Within PBEsol ΔSCF on r2SCAN+rVV10 geometries, an Al atom (in C2H8AlN2; bonded to N and C, and to 2 N of the surface) of the adsorbed product of the step N-AlEt2* + N2H4 → N-AlEt(NHNH2)* + C2H6 (earlier: AlEt3 monomer binds at N-H and loses Et as C2H6) on AlN(10-10) with one NH2 adsorbed at each top-layer Al site and one H at each top-layer N site (areal coverage of 1.08 per square nanometer) (remark: not checked against measurements; the product may have lower forms) is found to have an Al 2p3/2 CLS (reference: Al coordinated to 3 C in a free Et3Al molecule) of -1.84 eV.
Within HSE06 ΔSCF on r2SCAN+rVV10 geometries, a surface Al atom (bonded to 5 O, and to N of the adsorbate; 1.9 Å below the adsorbate-free surface's top heavy atom) beside intact adsorbed EtNH2 on amorphous Al2O3 bearing 7.2 OH groups per square nanometer (areal coverage of 0.90 per square nanometer) (remark: one small patch, and a learned potential made the glass; the surface is metastable, as it has a lower form) is found to have an Al 2p3/2 core-level shift with respect to the substrate line of 0.52 eV.